Computed values

bixbyite In₂O₃, Siᵢ center, charge state +4 | r2SCAN + T-matrix (remark: not checked against measurements; the defect's scattering is probably a little low; a charged defect's resonance can depend on the cell's size) | lowest phonon resonance frequency (sharp or broad resonance) in the scattering phase shifts 2.1 THz
β-Ga₂O₃ (C2/m, no. 12), Niᵢ center, net charge: +2, number of unpaired electrons: 2 | HSE06 (partly with r2SCAN force constants) + T-matrix (remark: not checked against measurements; the defect's scattering is probably a little low; a charged defect's resonance can depend on the cell's size; leaves out scattering by the defect's spin or reorientation) | lowest phonon resonance frequency (sharp or broad resonance) in the scattering phase shifts 2.6 THz
zinc-blende AlP, Sn_Al center, charge state +1 | r2SCAN + T-matrix (remark: not checked against measurements; the defect's scattering is probably a little low; a charged defect's resonance can depend on the cell's size) | lowest phonon resonance frequency (sharp or broad resonance) in the scattering phase shifts 2.7 THz
baddeleyite-type HfO₂, vacant Hf lattice site, charge state -4 | HSE06 (partly with r2SCAN force constants) + T-matrix (remark: not checked against measurements; the defect's scattering is probably a little low; a charged defect's resonance can depend on the cell's size; the change in the bonds probably reaches beyond the atoms calculated; the host's anharmonic force constants fit less well than usual; a lower structure may have been missed; this charge state may not be the stable one) | lowest phonon resonance frequency (sharp or broad resonance) in the scattering phase shifts 2.9 THz
3C-SiC (F-43m), Se on C's site, charge +1, 1 unpaired electron | r2SCAN + T-matrix (remark: not checked against measurements; the defect's scattering is probably a little low; a charged defect's resonance can depend on the cell's size; leaves out scattering by the defect's spin or reorientation; sensitive to a small gap between the defect's levels) | lowest phonon resonance frequency (sharp or broad resonance) in the scattering phase shifts 5.2 THz
zinc-blende BP (F-43m), Cr on B's site, charge -1 | r2SCAN + T-matrix (remark: not checked against measurements) | lowest phonon resonance frequency (sharp or broad resonance) in the scattering phase shifts 5.5 THz
c-BN, F_N center, uncharged | r2SCAN + T-matrix (remark: not checked against measurements; rough, as a distortion around the defect is nearly unstable) | lowest phonon resonance frequency (sharp or broad resonance) in the scattering phase shifts 5.0 THz
zinc-blende GaAs (F-43m), interstitial Li, charge +1 | HSE06 (partly with r2SCAN force constants) + T-matrix (remark: not checked against measurements; the defect's scattering is probably a little low; a charged defect's resonance can depend on the cell's size) | lowest phonon resonance frequency (sharp or broad resonance) in the scattering phase shifts 3.6 THz
α-BeO, Hf_Be center, charge state +2 | PBEsol (partly with r2SCAN force constants) + T-matrix (remark: not checked against measurements; the defect's scattering is probably a little low; a charged defect's resonance can depend on the cell's size; rough, as a distortion around the defect is nearly unstable) | lowest phonon resonance frequency (sharp or broad resonance) in the scattering phase shifts 2.5 THz
zinc-blende GeSi (F4̄3m, no. 216), Ir_Ge center, ordered model, charge q = 0, spin moment 1 μ_B | HSE06 (partly with r2SCAN force constants) + T-matrix (remark: not checked against measurements; leaves out scattering by the defect's spin or reorientation; from a small supercell, whose images affect the defect strongly; the real, disordered material conducts heat much less well) | lowest phonon resonance frequency (sharp or broad resonance) in the scattering phase shifts 1.5 THz
indium arsenide (InAs), vacant As lattice site, charge state +3 | PBEsol (partly with r2SCAN force constants) + T-matrix (remark: not checked against measurements; the defect's scattering is probably a little low; a charged defect's resonance can depend on the cell's size; the host's gap nearly or wholly closes in this functional; a lower structure may have been missed; this charge state may not be the stable one) | lowest phonon resonance frequency (sharp or broad resonance) in the scattering phase shifts 1.4 THz
aluminum nitride (AlN), Ni_Al center, neutral charge state, spin magnetic moment 3 μ_B | HSE06 (partly with r2SCAN force constants) + T-matrix (remark: not checked against measurements; leaves out scattering by the defect's spin or reorientation) | lowest phonon resonance frequency (sharp or broad resonance) in the scattering phase shifts 5.9 THz
cubic diamond (C), Bᵢ center, neutral charge state with 1 unpaired electron | HSE06 (partly with r2SCAN force constants) + T-matrix (remark: not checked against measurements; leaves out scattering by the defect's spin or reorientation; from a small supercell, whose images affect the defect strongly) | lowest phonon resonance frequency (sharp or broad resonance) in the scattering phase shifts 10 THz
gallium nitride (GaN), La_Ga center, defect charge +1, spin magnetic moment 1 μ_B | HSE06 (partly with r2SCAN force constants) + T-matrix (remark: not checked against measurements; the defect's scattering is probably a little low; a charged defect's resonance can depend on the cell's size; leaves out scattering by the defect's spin or reorientation; rough, as its electronic state depends on the k-points) | lowest phonon resonance frequency (sharp or broad resonance) in the scattering phase shifts 1.8 THz
zinc indium gallium oxide (ZnInGaO₄) (R3m, no. 160), Zr_Ga center, modeled as ordered, charge state q = +1 | PBEsol (partly with r2SCAN force constants) + T-matrix (remark: not checked against measurements; the defect's scattering is probably a little low; a charged defect's resonance can depend on the cell's size; the real, disordered material conducts heat much less well) | lowest phonon resonance frequency (sharp or broad resonance) in the scattering phase shifts 2.9 THz
gallium antimonide (GaSb), Na_Ga center, net charge -2, off-centre Na in the optimised geometry, akin to an interstitial with an adjacent vacancy | r2SCAN + T-matrix (remark: not checked against measurements; the defect's scattering is probably a little low; a charged defect's resonance can depend on the cell's size) | lowest phonon resonance frequency (sharp or broad resonance) in the scattering phase shifts 1.4 THz
Si, Mgᵢ center, charge state +2 | r2SCAN + T-matrix (remark: not checked against measurements) | lowest phonon resonance frequency (sharp or broad resonance) in the scattering phase shifts 7.2 THz
beta-Si₃N₄, Se_N center, N position 2c on the triad axis, defect with net charge +1 | r2SCAN + T-matrix (remark: not checked against measurements; the defect's scattering is probably a little low; a charged defect's resonance can depend on the cell's size; this method makes the pure crystal's conductivity far too high) | lowest phonon resonance frequency (sharp or broad resonance) in the scattering phase shifts 3.7 THz
sapphire (Al₂O₃), Sb_Al center, net charge -2, off-centre Sb in the optimised geometry | PBEsol (partly with r2SCAN force constants) + T-matrix (remark: not checked against measurements; the defect's scattering is probably a little low; a charged defect's resonance can depend on the cell's size; the change in the bonds probably reaches beyond the atoms calculated) | lowest phonon resonance frequency (sharp or broad resonance) in the scattering phase shifts 3.8 THz
baddeleyite (ZrO₂), Mg_Zr center, charge state -2 | r2SCAN + T-matrix (remark: not checked against measurements; the defect's scattering is probably a little low; a charged defect's resonance can depend on the cell's size; the host's anharmonic force constants fit less well than usual) | lowest phonon resonance frequency (sharp or broad resonance) in the scattering phase shifts 5.6 THz
cassiterite (SnO₂), W_Sn center, charge state +2 | PBEsol (partly with r2SCAN force constants) + T-matrix (remark: not checked against measurements; the defect's scattering is probably a little low; a charged defect's resonance can depend on the cell's size; the change in the bonds probably reaches beyond the atoms calculated) | lowest phonon resonance frequency (sharp or broad resonance) in the scattering phase shifts 2.1 THz
MgO (Fm-3m), As on Mg's site, charge +1 | r2SCAN + T-matrix (remark: not checked against measurements; the defect's scattering is probably a little low; a charged defect's resonance can depend on the cell's size) | lowest phonon resonance frequency (sharp or broad resonance) in the scattering phase shifts 4.4 THz
zinc telluride (ZnTe), H_Te center, net charge +1, off-centre H in the optimised geometry, akin to an interstitial with an adjacent vacancy | r2SCAN + T-matrix (remark: not checked against measurements; the defect's scattering is probably a little low; a charged defect's resonance can depend on the cell's size) | lowest phonon resonance frequency (sharp or broad resonance) in the scattering phase shifts 2.5 THz
cubic BAs (F-43m), Ge on B's site, charge +1 | PBEsol (partly with r2SCAN force constants) + T-matrix (remark: not checked against measurements; from a small supercell, whose images affect the defect strongly) | lowest phonon resonance frequency (sharp or broad resonance) in the scattering phase shifts 3.6 THz